{"compound": "VNi4Pt4", "space_group": "P1", "method": "r²SCAN", "states at Fermi level with spin-orbit coupling [per eV per atom]": 0.99, "cohesive energy with spin-orbit coupling [eV/atom]": 5.06}
{"compound": "NbNiPt5", "space_group": "P4/mmm", "method": "r²SCAN", "interband ε2 (3 eV)": 30, "interband ε2 (5 eV)": 7.1}
{"compound": "BaPt2Ge2", "space_group": "#12", "method": "r²SCAN", "states at Fermi level with spin-orbit coupling [per eV per atom]": 0.29}
{"compound": "Y12Cu6In", "space_group": "#204", "method": "r²SCAN", "electrons per atom (filled shells, In 5p)": 2.9, "band centre from the Fermi level (filled shells, In 5p) [eV]": -1.59}